r²SCAN+rVV10 run on monoclinic InSb₂Se in P2₁/m finished: plasma frequency = 3.15 eV, rms Fermi velocity = 7.01 ×10⁵ m/s, resistivity times mean free path = 37.3 ×10⁻¹⁶ Ω m², lowest plasma frequency = 1.14 eV, highest plasma frequency = 4.80 eV, resistivity times mean free path along best axis = 17.0 ×10⁻¹⁶ Ω m²
r²SCAN run on CaZn4Al2 in I4/mmm finished: plasma frequency = 6.57 eV, rms Fermi velocity = 8.44 ×10⁵ m/s, resistivity times mean free path = 10.4 ×10⁻¹⁶ Ω m², lowest plasma frequency = 6.40 eV, highest plasma frequency = 6.88 eV, resistivity times mean free path along best axis = 9.56 ×10⁻¹⁶ Ω m²
r²SCAN run on monoclinic CrNdOSe₂ in C2/m finished: plasma frequency = 0.70 eV, rms Fermi velocity = 2.15 ×10⁵ m/s, resistivity times mean free path = 277 ×10⁻¹⁶ Ω m², lowest plasma frequency = 0.49 eV, highest plasma frequency = 0.86 eV, resistivity times mean free path along best axis = 233 ×10⁻¹⁶ Ω m²
r²SCAN run on Co4Ni in Immm finished: plasma frequency = 7.25 eV, rms Fermi velocity = 4.98 ×10⁵ m/s, resistivity times mean free path = 6.50 ×10⁻¹⁶ Ω m², lowest plasma frequency = 7.02 eV, highest plasma frequency = 7.61 eV, resistivity times mean free path along best axis = 5.91 ×10⁻¹⁶ Ω m²
r²SCAN run on triclinic Mo₆CaSe₄S₄ in P1 finished: plasma frequency = 0.69 eV, rms Fermi velocity = 1.34 ×10⁵ m/s, resistivity times mean free path = 153 ×10⁻¹⁶ Ω m², lowest plasma frequency = 0.56 eV, highest plasma frequency = 0.83 eV, resistivity times mean free path along best axis = 109 ×10⁻¹⁶ Ω m²
r²SCAN run on tetragonal FeY₂LaCa in P4/mmm finished: plasma frequency = 1.67 eV, rms Fermi velocity = 2.20 ×10⁵ m/s, resistivity times mean free path = 42.1 ×10⁻¹⁶ Ω m², lowest plasma frequency = 1.40 eV, highest plasma frequency = 1.79 eV, resistivity times mean free path along best axis = 37.0 ×10⁻¹⁶ Ω m²
r²SCAN run on monoclinic Cu₂Pd₈Sc in C2/m finished: plasma frequency = 3.67 eV, rms Fermi velocity = 3.64 ×10⁵ m/s, resistivity times mean free path = 15.8 ×10⁻¹⁶ Ω m², lowest plasma frequency = 3.05 eV, highest plasma frequency = 4.01 eV, resistivity times mean free path along best axis = 12.9 ×10⁻¹⁶ Ω m²
r²SCAN run on rhombohedral Au₄Ag₂MgSr in R3̄m finished: plasma frequency = 5.66 eV, rms Fermi velocity = 8.84 ×10⁵ m/s, resistivity times mean free path = 14.3 ×10⁻¹⁶ Ω m², lowest plasma frequency = 4.40 eV, highest plasma frequency = 6.19 eV, resistivity times mean free path along best axis = 12.3 ×10⁻¹⁶ Ω m²
r²SCAN run on BaCaAu2In2 in P-3m1 finished: plasma frequency = 3.78 eV, rms Fermi velocity = 4.29 ×10⁵ m/s, resistivity times mean free path = 17.4 ×10⁻¹⁶ Ω m², lowest plasma frequency = 2.02 eV, highest plasma frequency = 4.41 eV, resistivity times mean free path along best axis = 13.7 ×10⁻¹⁶ Ω m²
r²SCAN run on tetragonal Zn₃Ni₁₂Mn in P4/mmm finished: plasma frequency = 4.47 eV, rms Fermi velocity = 3.47 ×10⁵ m/s, resistivity times mean free path = 10.3 ×10⁻¹⁶ Ω m², lowest plasma frequency = 4.05 eV, highest plasma frequency = 4.66 eV, resistivity times mean free path along best axis = 9.38 ×10⁻¹⁶ Ω m²
r²SCAN run on tetragonal Au₂ScY₂ in P4/mbm finished: plasma frequency = 2.53 eV, rms Fermi velocity = 2.42 ×10⁵ m/s, resistivity times mean free path = 20.7 ×10⁻¹⁶ Ω m², lowest plasma frequency = 2.20 eV, highest plasma frequency = 3.08 eV, resistivity times mean free path along best axis = 15.0 ×10⁻¹⁶ Ω m²
r²SCAN run on orthorhombic GaIrRuY₂ in Imm2 finished: plasma frequency = 3.59 eV, rms Fermi velocity = 4.43 ×10⁵ m/s, resistivity times mean free path = 17.8 ×10⁻¹⁶ Ω m², lowest plasma frequency = 2.91 eV, highest plasma frequency = 4.60 eV, resistivity times mean free path along best axis = 11.1 ×10⁻¹⁶ Ω m²